DFT results

Compound	System	Theory	Remark	0 K thermochemical threshold energy [eV]
gas-phase DEA channel CrO2(OH) + e⁻ → CrO2 + OH⁻	-	B2GP-PLYP-D3(BJ)//ωB97X-D3(BJ)	not checked against measurements; the double hybrid and the other functionals disagree; spin-contaminated	0.94
gas-phase electron–GeHF2 collision process yielding the GeF2⁺ fragment ion, a neutral H atom and 2 free electrons	-	ωB97M-V//ωB97X-D3(BJ)	not checked against measurements	12.47
gas-phase negative ion formation via e⁻ + NiOBr → NiBr⁻ + O	-	r²SCAN-D4//ωB97X-D3(BJ)	not checked against measurements; a ground state's spin is unsure	2.52
gas-phase ion-pair formation e⁻ + CuCl(CNMe) → CuCl⁻ + CNMe⁺ + e⁻	CNMe: methyl isocyanide	r²SCAN-D4//ωB97X-D3(BJ)	not checked against measurements	12.17
gas-phase ion-pair formation e⁻ + Ta(OMe)5 → Ta(OMe)4⁺ + OCH3⁻ + e⁻	-	PBE0-D3(BJ)//ωB97X-D3(BJ)	not checked against measurements	7.34
formation of the Pd(PF3)2⁺/PF3⁻ ion pair in electron collisions with free Pd(PF3)3 molecules	-	B2GP-PLYP-D3(BJ)//ωB97X-D3(BJ)	not checked against measurements	10.08
gas-phase ion-pair formation e⁻ + ZnCl2(SMe2) → ZnCl2⁻ + Me2S⁺ + e⁻	-	PBE0-D3(BJ)//ωB97X-D3(BJ)	not checked against measurements	8.11
the gas-phase dissociative electron attachment e⁻ + dioxane → C4H7O2 (SMILES [CH]1COCCO1) + H⁻	parent molecule: 1,4-dioxane	B2GP-PLYP-D3(BJ)//ωB97X-D3(BJ)	not checked against measurements	3.51
ion-pair production in the gas phase (e + MnOBr → MnBr⁺ + O⁻ + e)	-	r²SCAN-D4//ωB97X-D3(BJ)	not checked against measurements	10.57
the gas-phase dissociative ionization e⁻ + Zn(NEtMe)2 → Zn(NEtMe)⁺ + NEtMe + 2 e⁻	-	ωB97M-V//ωB97X-D3(BJ)	not checked against measurements	10.23
gas-phase ion-pair formation e⁻ + i-C3F7OCH3 → (CF3)2CFOCH2⁺ + H⁻ + e⁻	parent molecule: heptafluoroisopropyl methyl ether	ωB97M-V//ωB97X-D3(BJ)	not checked against measurements	11.37
gas-phase electron-impact dissociative ionization WOBr4 + e⁻ → O⁺ + WBr4 + 2e⁻	-	r²SCAN-D4//ωB97X-D3(BJ)	not checked against measurements	19.85
gas-phase ion-pair formation e⁻ + TiMeCl → TiMe⁺ + Cl⁻ + e⁻	-	r²SCAN-D4//ωB97X-D3(BJ)	not checked against measurements	7.95
O⁻ + Ga channel in DEA to gaseous GaO	-	PBE0-D3(BJ)//ωB97X-D3(BJ)	not checked against measurements	2.67
gas-phase negative ion formation via e⁻ + SiHF → SiF⁻ + H	-	PBE0-D3(BJ)//ωB97X-D3(BJ)	not checked against measurements	2.03
electron-induced fragmentation of gas-phase TiBr into Br⁺, a neutral titanium atom and 2 outgoing electrons	-	B2GP-PLYP-D3(BJ)//ωB97X-D3(BJ)	not checked against measurements; includes a large, rough spin-orbit shift; a ground state's spin is unsure	15.33
ion-pair production in the gas phase (e + CHClBr → CClBr⁺ + H⁻ + e)	-	ωB97M-V//ωB97X-D3(BJ)	not checked against measurements	11.88
the gas-phase dissociative electron attachment e⁻ + Al(vinyl) → Al⁻ + C2H3	-	B2GP-PLYP-D3(BJ)//ωB97X-D3(BJ)	not checked against measurements	3.10
gas-phase dissociative electron attachment e⁻ + AlH2(NMe2) → AlH2 + NMe2⁻	-	r²SCAN-D4//ωB97X-D3(BJ)	not checked against measurements	3.37
the gas-phase ion-pair formation e⁻ + SiClI3 → SiClI2⁺ + I⁻ + e⁻	-	CCSD(T)//ωB97X-D3(BJ)	not checked against measurements	7.26
gas-phase dissociative ionization e⁻ + SnCl2(OMe) → SnCl(OMe)⁺ + Cl + 2 e⁻	-	PBE0-D3(BJ)//ωB97X-D3(BJ)	not checked against measurements	11.05
gas-phase dissociative electron attachment e⁻ + GeH3(NHtBu) → GeH2(NHtBu)⁻ + H	-	PBE0-D3(BJ)//ωB97X-D3(BJ)	not checked against measurements	1.84
the gas-phase dissociative ionization e⁻ + Rh(OH)2 → Rh(OH)⁺ + OH + 2 e⁻	-	B2GP-PLYP-D3(BJ)//ωB97X-D3(BJ)	not checked against measurements; a ground state's spin is unsure	11.69
gas-phase ion-pair formation e⁻ + MoCpCl(CO)2 → MoCl(CO)2⁺ + Cp⁻ + e⁻	-	r²SCAN-D4//ωB97X-D3(BJ)	not checked against measurements; a ground state's spin is unsure	10.10
gas-phase dissociative ionization e⁻ + SiBr(OMe) → SiBr⁺ + OCH3 + 2 e⁻	-	PBE0-D3(BJ)//ωB97X-D3(BJ)	not checked against measurements	11.90
electron-impact ion-pair formation from gas-phase B(CF3)2 producing B(CF3)⁻ and CF3⁺	-	B2GP-PLYP-D3(BJ)//ωB97X-D3(BJ)	not checked against measurements	11.34
gas-phase dissociative electron attachment e⁻ + PhEt → C8H9 (SMILES C[CH]c1ccccc1) + H⁻	parent molecule: ethylbenzene	PBE0-D3(BJ)//ωB97X-D3(BJ)	not checked against measurements	2.93
gas-phase ion-pair formation e⁻ + AsCl2(SMe) → AsCl2⁺ + SMe⁻ + e⁻	-	r²SCAN-D4//ωB97X-D3(BJ)	not checked against measurements	9.38
electron-induced cleavage of a free Ti(SH)3 molecule into neutral Ti(SH)2, the SH⁺ fragment ion and 2 outgoing electrons	-	B2GP-PLYP-D3(BJ)//ωB97X-D3(BJ)	not checked against measurements	13.73
gas-phase dissociative ionization e⁻ + SnMe(vinyl) → SnMe + C2H3⁺ + 2 e⁻	-	r²SCAN-D4//ωB97X-D3(BJ)	not checked against measurements	11.33
ion-pair production in the gas phase (e + SbH2I → SbHI⁺ + H⁻ + e)	-	B2GP-PLYP-D3(BJ)//ωB97X-D3(BJ)	not checked against measurements	10.10
gas-phase dissociative electron attachment e⁻ + Ir(CNMe) → Ir⁻ + CNMe	CNMe: methyl isocyanide	CCSD(T)//ωB97X-D3(BJ)	not checked against measurements; some of this molecule's thresholds have a large triples correction	1.11